Simulation summary

Formula, Symmetry, Case, Functional, Result
Ba2Sc2Sb2P, I4/mmm, "neutral Sc-on-Sb antisite, 35-atom cell", DFT (PBEsol), N(E) within ~0.4 eV of E_F 0.895 states/eV per atom
SrYAu2Zn2, P-3m1, "(11-20) surface, 4.5 Å film", PET-OMAD-S (machine-learned potential), surface formation energy 1.0 J/m2